DFT results

crystal & space group & functional & result \\
\hline
Al$_3$Ga$_4$Zn$_4$ & P$\bar{1}$ & r²SCAN & Zn–Ga nearest-neighbor distance 2.58 Å; Zn–Al nearest-neighbor distance 2.67 Å \\
Y2Rh5Ga2Sb & P4/mbm & r²SCAN & Rh–Ga nearest-neighbor distance 2.46 Å; Y–Ga nearest-neighbor distance 2.79 Å; Rh–Sb nearest-neighbor distance 2.80 Å \\
MoWZrO$_8$ & R3 & r²SCAN & Mo–O nearest-neighbor distance 1.74 Å; W–O nearest-neighbor distance 1.75 Å; Zr–O nearest-neighbor distance 2.07 Å \\
RbLi2AsS4 & I-42m & r²SCAN & As–S nearest-neighbor distance 2.18 Å; Li–S nearest-neighbor distance 2.58 Å; Rb–S nearest-neighbor distance 3.21 Å \\
PdCrAs & Pnma & r²SCAN & Pd–As nearest-neighbor distance 2.43 Å; Cr–As nearest-neighbor distance 2.61 Å \\
K4RhO5 & I4 & r²SCAN & Rh–O nearest-neighbor distance 1.83 Å; K–O nearest-neighbor distance 2.59 Å \\
VCdRbF$_6$ & Imma & r2SCAN+U & V–F nearest-neighbor distance 1.91 Å; Cd–F nearest-neighbor distance 2.15 Å; Rb–F nearest-neighbor distance 2.89 Å \\
LaMn2Ni3 & P6/mmm & r²SCAN & Mn–Ni nearest-neighbor distance 2.48 Å; La–Mn nearest-neighbor distance 3.04 Å \\
Mn$_3$Ta & R$\bar{3}$m & r²SCAN & closest Mn–Mn contact distance 2.39 Å; Ta–Mn nearest-neighbor distance 2.80 Å \\
RbLa2Br7 & Cmmm & r2SCAN+rVV10 & La–Br nearest-neighbor distance 2.92 Å; Rb–Br nearest-neighbor distance 3.93 Å \\
Zn$_{17}$ZrCa & R3m & r²SCAN & closest Zn–Zn contact distance 2.50 Å; Zr–Zn nearest-neighbor distance 2.95 Å; Ca–Zn nearest-neighbor distance 3.10 Å \\
Cu$_2$LuLa$_3$O$_8$ & P4mm & r²SCAN & Cu–O nearest-neighbor distance 1.97 Å; Lu–O nearest-neighbor distance 2.24 Å; La–O nearest-neighbor distance 2.35 Å \\
Cs$_2$Mg(SCN)$_4$·2H$_2$O & C2/c & r2SCAN+rVV10 & O–H nearest-neighbor distance 0.97 Å; C–N nearest-neighbor distance 1.18 Å; C–S nearest-neighbor distance 1.62 Å; Mg–N nearest-neighbor distance 2.11 Å; Cs–O nearest-neighbor distance 3.31 Å \\
SrCsAsCl$_6$ & P312 & r2SCAN+rVV10 & As–Cl nearest-neighbor distance 2.51 Å; Sr–Cl nearest-neighbor distance 2.87 Å; Cs–Cl nearest-neighbor distance 3.43 Å \\
PdCa$_2$H$_6$ & I4/mmm & r²SCAN & Pd–H nearest-neighbor distance 1.67 Å; Ca–H nearest-neighbor distance 2.25 Å \\
Rh2AgB & R-3m & r²SCAN & Rh–B nearest-neighbor distance 2.11 Å; closest Ag–Ag contact distance 2.85 Å \\
PbCs$_5$S$_4$ & Pmmn & r2SCAN+rVV10 & Pb–S nearest-neighbor distance 2.70 Å; Cs–S nearest-neighbor distance 3.40 Å \\
TcCsF$_5$ & Pmc2$_1$ & r²SCAN & Tc–F nearest-neighbor distance 1.88 Å; Cs–F nearest-neighbor distance 2.99 Å \\
Ir$_6$Rh$_5$Co & Immm & r²SCAN & Rh–Ir nearest-neighbor distance 2.66 Å; Co–Ir nearest-neighbor distance 2.67 Å; closest Rh–Rh contact distance 2.69 Å \\
WPb$_2$CaO$_6$ & P2$_1$/c & r²SCAN & W–O nearest-neighbor distance 1.93 Å; Ca–O nearest-neighbor distance 2.32 Å; Pb–O nearest-neighbor distance 2.49 Å \\
Bi$_2$Y$_4$AsP & P2/m & r2SCAN+rVV10 & Y–P nearest-neighbor distance 2.89 Å; Y–As nearest-neighbor distance 2.92 Å; Y–Bi nearest-neighbor distance 3.10 Å \\
InAu$_2$Sr$_2$ & P4/mbm & r²SCAN & closest Au–Au contact distance 2.88 Å; Sr–Au nearest-neighbor distance 3.11 Å; Au–In nearest-neighbor distance 3.23 Å \\
LaBa$_4$Se$_5$ & I4/mmm & r2SCAN+rVV10 & La–Se nearest-neighbor distance 3.06 Å; Ba–Se nearest-neighbor distance 3.20 Å \\
Ru$_5$MnNb$_6$ & Immm & r²SCAN & Nb–Mn nearest-neighbor distance 2.67 Å; Nb–Ru nearest-neighbor distance 2.70 Å \\
GaSr$_3$Sb & C2/m & r2SCAN+rVV10 & closest Ga–Ga contact distance 2.80 Å; Sr–Ga nearest-neighbor distance 3.13 Å; Sr–Sb nearest-neighbor distance 3.31 Å \\
InCuSrTe$_3$ & P2$_1$/m & r2SCAN+rVV10 & Cu–Te nearest-neighbor distance 2.58 Å; In–Te nearest-neighbor distance 2.88 Å; Sr–Te nearest-neighbor distance 3.34 Å \\
InAu$_5$Te & P4/mmm & r²SCAN & closest Au–Au contact distance 2.94 Å; Au–In nearest-neighbor distance 2.94 Å; Au–Te nearest-neighbor distance 2.96 Å \\
ZnRh$_4$Ni$_4$ & I4/mmm & r²SCAN & closest Ni–Ni contact distance 2.50 Å; closest Rh–Rh contact distance 2.56 Å; Rh–Zn nearest-neighbor distance 2.62 Å \\
LiNpBe2H8 & P-3m1 & r²SCAN & Be–H nearest-neighbor distance 1.40 Å; Li–H nearest-neighbor distance 1.88 Å; Np–H nearest-neighbor distance 2.25 Å \\
SnCrS$_2$ & Cm & r2SCAN+rVV10 & Cr–S nearest-neighbor distance 2.37 Å; Sn–S nearest-neighbor distance 2.63 Å \\
In$_4$La & Imma & r²SCAN & closest In–In contact distance 2.95 Å; La–In nearest-neighbor distance 3.37 Å \\
AuKCsH$_3$ & P6$_3$/mmc & r²SCAN & Au–H nearest-neighbor distance 1.73 Å; K–H nearest-neighbor distance 2.75 Å; Cs–H nearest-neighbor distance 3.32 Å \\